First-principles data

crystal & space group & theory & avg. NN distance at the Hf site (5 neighbors) [Å] \\
\hline
ZrHfO4 & P21/m & GGA-PBEsol & 2.079 \\
SrPbZrHfO6 & Pm & GGA-PBE & 2.069 \\